DFT results

Compound  Space group  Case  Theory  Remark  Result
β-MoGe$_{2}$  I4/mmm  substitutional antimony impurity at the germanium site, sublattice concentration 1/18  r2SCAN meta-GGA  -  a 3.336 Å; c lattice constant 8.266 Å; ⟨d$_{NN}$⟩ (dopant site, 10-fold coordination) 2.783 Å; atomic volume change ΔΩ/Ω$_{0}$ 1.947 %
LaGe3  R-3m  Si substituting for Ge (12-fold site), 2.78% Si  r2SCAN meta-GGA  doubtful: the k-mesh, or the interpolation on it, may be too coarse  a 6.436 Å; c lattice constant 21.97 Å
orthorhombic Sr-Pd-Zn compound Sr$_{4}$PdZn$_{3}$  Pmm2  substitutional aluminum impurity at the zinc site (site 3 of 3), sublattice concentration 1/12  r2SCAN meta-GGA  -  a 4.540 Å; cell parameter along the b axis 4.546 Å; c lattice constant 11.81 Å; ⟨d$_{NN}$⟩ (dopant site, 2-fold coordination) 2.652 Å; atomic volume change ΔΩ/Ω$_{0}$ 0.549 %
Hf2ZrS4Se2  -  sheet  r2SCAN meta-GGA  -  a 6.417 Å; cell parameter along the b axis 11.10 Å; vertical height h between the lowest and highest atoms 3.203 Å
AlSi2O6  C222  Ge substituting for Al, 1 in 4  r2SCAN meta-GGA  -  a 5.086 Å; cell parameter along the b axis 9.128 Å; c lattice constant 5.729 Å; ⟨d$_{NN}$⟩ (dopant site, 4-fold coordination) 1.725 Å; atomic volume change ΔΩ/Ω$_{0}$ -0.668 %
monoclinic silver phosphide (Ag$_{3}$P$_{11}$)  Cm  -  r2SCAN meta-GGA  -  a 13.04 Å; cell parameter along the b axis 7.591 Å; c lattice constant 6.634 Å
Cd5Zn2S6Se  R3m  -  HSE06 hybrid DFT  -  a 4.093 Å; c lattice constant 70.48 Å
tetragonal HfSiC$_{2}$  P$\bar{4}$m2  -  r2SCAN meta-GGA  -  a 3.299 Å; c lattice constant 4.801 Å